We ran DFT (r2SCAN) on In substituting for Al (site 1 of 3) in Pd4NiAl5 (P4/mmm) (1 in 20) and found that its energy of substitution is 1.0 eV.
When Bi substituting for Cd (Bi$_{\mathrm{Cd}}$) in Ag$_2$CdSiS$_4$ (Pmn2$_1$) (1-in-4 replacement) is calculated with vdW-DF2 (remark: doubtful: it includes the strain energy of another functional's geometry), the energy of substitution is 1.8 eV.
We ran DFT (r2SCAN) on Al substituting for Hg (Al$_{\mathrm{Hg}}$) in HgPo (P3$_1$21) (1-in-12 replacement) (remark: doubtful) and found that its energy of substitution is 0.1 eV.
When Ca substituting for Ta (Ca$_{\mathrm{Ta}}$) (site 2 of 2) in 6R-TaS$_2$ (1-in-8 replacement) is calculated with OFR2 (remark: doubtful: it includes the strain energy of another functional's geometry), the energy of substitution is 1.3 eV.
When Fe substituting for Ru (Fe$_{\mathrm{Ru}}$) (next to 7 Ru and 6 Si) in Ru$_5$Si$_3$ (Pbam) (1-in-20 replacement) is calculated with BLYP (remark: doubtful: it includes the strain energy of another functional's geometry), the energy of substitution is -0.1 eV.
We ran hybrid DFT (HSE06) on substitutional La (La$_{\mathrm{W}}$) in W (1-in-32 replacement) and found that its energy of substitution is 5.0 eV.
We ran r²SCAN+SOC on Zn substituting for Al (Zn$_{\mathrm{Al}}$) (site 2 of 2) in D022 VAl$_3$ (I4/mmm) (1-in-27 replacement) and found that its energy of substitution is 0.4 eV.
When Pb substituting for Pt (Pb$_{\mathrm{Pt}}$) (next to 6 Bi) in Pt$_2$Bi$_3$Te (P$\bar{3}$) (1-in-12 replacement) is calculated with DFT-PBEsol (remark: doubtful), the energy of substitution is 1.4 eV.
When a substitutional K impurity at the Rb site in vacancy-ordered double perovskite Rb₂SnCl₆ (1 in 8) is calculated with DFT-PBEsol, the energy of substitution is 0.2 eV.
We ran DFT-PBEsol on Mn substituting for Ir (Mn$_{\mathrm{Ir}}$) in LaIrNi$_2$ (R3m) (1-in-8 replacement) and found that its energy of substitution is 1.0 eV.
We ran rVV10 on P substituting for Se (site 1 of 4) in HfSn3Se8 (P-1) (1 in 16) and found that its energy of substitution is 1.7 eV.
We ran PET-OMAD-S (machine-learned potential) on Ti substituting for Sc (site 1 of 3) in Sc3Zr (C2/m) (1 in 24) and found that its energy of substitution is 0.2 eV.
We ran hybrid DFT (HSE06) on Sn substituting for Hf (Sn$_{\mathrm{Hf}}$) in HfO$_2$ (Pca2$_1$) (1-in-8 replacement) (remark: doubtful) and found that its energy of substitution is 6.3 eV.
When Si substituting for Pd (Si$_{\mathrm{Pd}}$) in PdIn (Pm$\bar{3}$m) (1-in-16 replacement) is calculated with DFT (LDA) (remark: doubtful: it includes the strain energy of another functional's geometry), the energy of substitution is 2.4 eV.
We ran PET-MAD-S 1.6 (machine-learned potential) on Zn substituting for Cd (Zn$_{\mathrm{Cd}}$) (site 1 of 2) in Ba$_2$Cd$_2$Sb$_3$ (C2/m) (1-in-8 replacement) and found that its energy of substitution is 0.2 eV.
When Nb substituting for Ti (Nb$_{\mathrm{Ti}}$) in TiIr$_3$ (P6$_3$/mmc) (1-in-6 replacement) is calculated with DFT-PBEsol, the energy of substitution is 0.2 eV.